{"formula": "MgHf2S4", "sg": "C2/m", "xc": "r2SCAN meta-GGA", "E_form [eV/atom]": -1.68}
{"formula": "AuAlS2", "sg": "I-42d", "xc": "r2SCAN meta-GGA", "E_form [eV/atom]": -0.71}